r²SCAN gives bulk SiGe (F-43m) in which Be substitutes for 6.25% of the Ge (N_Be = 1.5×10²¹ cm⁻³) (ordered alloy, periodic dopants (q = 0, site sym. -43m), undoped r2SCAN cell) (remark: not checked against measurements) a mean nearest-neighbor distance of Be of 2.237 Å, a displacement of Be from the lattice site of 0.00 Å and a mean nearest-neighbor distance of the replaced atom in the undoped host of 2.402 Å. r²SCAN predicts that beryllium-doped AlSb (F-43m) with a dopant concentration of 5.4×10²⁰ atoms/cm³ (3.12% of the aluminum replaced) (ordered neutral dopants, undoped-host lattice (r2SCAN+rVV10), site sym. -43m) (remark: not checked against measurements) has a mean nearest-neighbor distance of Be of 2.492 Å, a displacement of Be from the lattice site of 0.00 Å and a mean nearest-neighbor distance of the replaced atom in the undoped host of 2.667 Å.